First-principles data

PBEsol gives the (10-11) surface of Sn4As3 (R-3m) (7.0 Å film) an avg. NN distance r_NN of 2.744 Å, a vertical distance between the film's topmost and bottommost nuclei of 5.943 Å and a smallest interatomic separation of 2.682 Å. PBE+D3(BJ) gives a 2D slab of TaHfSe4 (P2/m, monoclinic) (1 layer) an avg. NN distance r_NN of 2.619 Å, a vertical distance between the top and bottom atoms of 3.276 Å, a cell length a of 3.576 Å and a lattice parameter b of 6.220 Å. PBEsol predicts that the (10-10) surface of iron palladium (P6_3/mmc, hexagonal) (9.3 Å film) has an avg. NN distance r_NN of 2.561 Å, a vertical distance between the film's topmost and bottommost nuclei of 7.940 Å and a smallest interatomic separation of 2.472 Å. PBEsol gives the (11-20) surface of SnSi3C4 (P3m1, trigonal) (6.4 Å film) an avg. NN distance r_NN of 1.847 Å, a vertical distance between the film's topmost and bottommost nuclei of 5.613 Å and a smallest interatomic separation of 1.756 Å. PBE predicts that a film, in (11-20) orientation, of nickel (about 8 Å thick, with Co for the outermost Ni) has an avg. NN distance r_NN of 2.385 Å, a vertical distance between the top and bottom atoms of 6.005 Å and a distance from a substituted site to the nearest host atom in the film of 2.379 Å. PBEsol predicts that a (111) film of Ru (about 11 Å thick, with Rh for the outermost Ru) has an avg. NN distance r_NN of 2.636 Å, a vertical distance between the top and bottom atoms of 8.589 Å and a distance from a substituted site to the nearest host atom in the film of 2.632 Å. PBEsol gives the (101) surface of CoMo (P4/mmm, tetragonal) (8.5 Å film) an avg. NN distance r_NN of 2.501 Å, a vertical distance between the film's topmost and bottommost nuclei of 6.250 Å and a smallest interatomic separation of 2.481 Å. PBE gives the (10-10) surface of PtNi (R-3m, rhombohedral) (4.7 Å film) an avg. NN distance r_NN of 2.501 Å, a vertical distance between the film's topmost and bottommost nuclei of 4.258 Å and a smallest interatomic separation of 2.447 Å.